DFT results

Na2LiTlBr4 in Cmcm; r2SCAN+rVV10 shifted to the HSE06 gap; onset of direct absorption at 1 per μm: 5.03 eV; calculated onset above band gap: 0.08 eV; onset of direct absorption at 10 per μm: 5.19 eV; direct absorption at 589 nm: 0.00 per μm; efficiency of an ideal solar cell 0.5 μm thick by direct absorption: 0.0 %
BaH2I in Amm2; r2SCAN+rVV10 shifted to the HSE06 gap; onset of direct absorption at 1 per μm: 4.79 eV; calculated onset above band gap: 0.73 eV; onset of direct absorption at 10 per μm: 5.03 eV; direct absorption at 589 nm: 0.00 per μm; efficiency of an ideal solar cell 0.5 μm thick by direct absorption: 0.0 %
Mg3Nb2O8 in C2/m; r2SCAN shifted to the HSE06 gap; onset of direct absorption at 1 per μm: 6.14 eV; calculated onset above band gap: 0.20 eV; onset of direct absorption at 10 per μm: 6.42 eV; direct absorption at 589 nm: 0.00 per μm; efficiency of an ideal solar cell 0.5 μm thick by direct absorption: 0.0 %
BaPd(SO4)2 in C2/m; r2SCAN shifted to the HSE06 gap; onset of direct absorption at 1 per μm: 4.08 eV; calculated onset above band gap: 0.76 eV; onset of direct absorption at 10 per μm: 4.90 eV; direct absorption at 589 nm: 0.00 per μm; efficiency of an ideal solar cell 0.5 μm thick by direct absorption: 0.3 %
Ba2AlF7 in C2/c; r2SCAN shifted to the HSE06 gap; onset of direct absorption at 1 per μm: 9.02 eV; calculated onset above band gap: 0.19 eV; onset of direct absorption at 10 per μm: 9.89 eV; direct absorption at 589 nm: 0.00 per μm; efficiency of an ideal solar cell 0.5 μm thick by direct absorption: 0.0 %
Na5B2P3O13 in P21; r2SCAN shifted to the HSE06 gap; onset of direct absorption at 1 per μm: 7.91 eV; calculated onset above band gap: 0.77 eV; onset of direct absorption at 10 per μm: 8.87 eV; direct absorption at 589 nm: 0.00 per μm; efficiency of an ideal solar cell 0.5 μm thick by direct absorption: 0.0 %
CaLa4Si3O13 in P6_3; r2SCAN shifted to the HSE06 gap; onset of direct absorption at 1 per μm: 6.63 eV; calculated onset above band gap: 0.14 eV; onset of direct absorption at 10 per μm: 6.98 eV; direct absorption at 589 nm: 0.00 per μm; efficiency of an ideal solar cell 0.5 μm thick by direct absorption: 0.0 %
C13H16N4O5 in Cc; r2SCAN+rVV10 shifted to the HSE06 gap; onset of direct absorption at 1 per μm: 3.97 eV; calculated onset above band gap: 0.02 eV; onset of direct absorption at 10 per μm: 4.53 eV; direct absorption at 589 nm: 0.00 per μm; efficiency of an ideal solar cell 0.5 μm thick by direct absorption: 0.0 %